Calculated properties

| compound | symmetry | method | result | experiment |
|---|---|---|---|---|
| yttrium tantalate | #119 | HSE | density 6.314 g/cm³; mean distance to the nearest neighbour 2.008 Å; lattice constant a 3.979 Å; lattice constant c 11.09 Å; mean distance from the Y site to its 6 nearest neighbours 2.262 Å | YTaO4 (phase not stated): density = 7.5 g/cm³ (Nb-activated phosphor) |
| LiCsS | #129 | r²SCAN+D3(BJ) | theoretical smallest direct gap 2.857 eV | - |